Task: estimate the r²SCAN+SOC result for ordered Si₁.₅Sn₀.₅C (P3m1) (external pressure of 4 GPa).
Answer: volume 15 A^3/atom

Task: estimate the HSEsol result for Hf₃TaBi₂As₂ (P3m1).
Answer: volume 21 A^3/atom

Task: estimate the DFT (LDA) result for ordered Zr₀.₅Ti₀.₅Te₂ (P2/m) (+1% strain applied along the [001] axis).
Answer: volume 27 A^3/atom

Task: estimate the hybrid DFT (HSE06) result for TaNbNi4 (P-3m1).
Answer: volume 13 A^3/atom